At the r²SCAN+rVV10 level, monoclinic MnBr2 (C2/m) ((001)-plane biaxial strain: -0.8%) shows a largest spin moment on one atom of 4.486 μB, an energy relative to the unstrained cell of 0.780 meV/atom and a mean in-plane stress, positive in tension of -0.598 GPa. Experimentally, unstrained MnBr2 (CdI2 type, P-3m1) has an ordered moment of 5 μB (for Mn). At the rev-vdW-DF2 level, trigonal GeBi3SbTe7 (P3m1) ((0001)-plane biaxial strain: +3%) shows a calculated smallest direct gap of 0.195 eV. At the r²SCAN level, monoclinic YAl2N3 (C2/c) shows a density of 4.702 g/cm³, a mean distance to the nearest neighbour of 2.023 Å, a lattice constant a of 5.177 Å, a lattice constant b of 9.958 Å, a lattice constant c of 5.282 Å and a β of the conventional cell of 106.5 °. According to LDA, Ga4TeSe2S (P3m1) (-1.5% biaxial strain in the (0001) plane) has an energy relative to the unstrained cell of 3.924 meV/atom and a mean in-plane stress, positive in tension of -1.772 GPa.